DFT results

Q: What does optB88-vdW give for orthorhombic Zn3CdTe2Se2 [Cmm2] (remark: doubtful: it includes the strain energy of another functional's geometry)?
A: The enthalpy of mixing ΔH_mix from the P-43m end members Zn3CdTe4 and Zn3CdSe4 is 20.22 meV atom⁻¹.